Within r²SCAN+rVV10, RbAgCdSe2 [Cmme] is found to have an average atomic basin volume of rubidium from Bader analysis of 29.2 Å^3, an average atomic basin volume of silver from Bader analysis of 24.5 Å^3, an average atomic basin volume of cadmium from Bader analysis of 19.7 Å^3 and an average atomic basin volume of selenium from Bader analysis of 34.7 Å^3.
CeVI6 [P-31m] was studied in r²SCAN+U+rVV10, where its occupied I 5p band centre relative to the VBM equals -1.81 eV.
Within HSE06 hybrid DFT, Na<sub>6</sub>U<sub>2</sub>Mo<sub>4</sub>O<sub>21</sub> [P-1, #2] is found to have a calculated smallest direct gap of 4.09 eV, a calculated band gap with SOC of 3.75 eV and a calculated direct band gap with SOC of 3.76 eV.
Within r²SCAN+U+rVV10, VF<sub>3</sub>·3H<sub>2</sub>O [R3m, #160] is found to have a F 2p PDOS per atom integrated over occupied states of 5.6 and an occupied F 2p band centre relative to the VBM of -4.27 eV.